DFT results

Q: What does PBEsol give for Al2PAs [R3m] (-1.5% uniaxial strain along [0001])?
A: The cell parameter a is 3.955 angstrom, the lattice parameter c is 19.03 angstrom, the mass per unit volume is 3.091 g cm⁻³, the mean nearest-neighbor separation is 2.383 angstrom, the minimum first-shell distance around As is 2.430 angstrom and the distance from arsenic to the furthest atom in its first coordination sphere is 2.438 angstrom.

Q: What does MEAM (force field) give for Mn2FeNi3 [Pmmm] (+6.75% shear strain between [010] and [100]) (remark: doubtful: it relaxed to a cell whose proportions differ from the given one's by over 8%)?
A: The energy relative to the unstrained structure is 13.64 meV per atom and the shear stress is 5.541 GPa.